Simulation summary

shorted metal-ferroelectric-metal structure of Pca2_1 Hf0.5Zr0.5O2(001) with Ti-terminated TiN(111) as top and bottom electrodes, 8 cation planes thick, ordered alloy, rock-salt TiN strained to fit the film, abrupt single-domain model, polarization counted from cubic fluorite, polarized from bottom to top, with one added H atom in the top electrode, one per 79 Å², neutral cell, planes counted from the interface that the polarization points away from / r2SCAN+rVV10 (remark: not checked against measurements; the film became distorted at an interface) / defect-induced band shift in cation layer 1 with respect to the Fermi level 0.00 eV / defect-induced band shift in cation layer 2 with respect to the Fermi level -0.01 eV / defect-induced band shift in cation layer 3 with respect to the Fermi level -0.01 eV / defect-induced band shift in cation layer 4 with respect to the Fermi level -0.02 eV / defect-induced band shift in cation layer 5 with respect to the Fermi level -0.02 eV / defect-induced band shift in cation layer 6 with respect to the Fermi level -0.02 eV
crystalline GaP (F-43m) containing 6.25 Te_P impurities per hundred P sites (1.5×10²¹ cm⁻³), without spin-orbit coupling, periodic arrangement of neutral dopant atoms, undoped bulk r2SCAN cell dimensions / HSE06 on r2SCAN geometries (remark: not checked against measurements; the sampled k-points may miss some valleys) / Fermi level position above the CBM 0.436 eV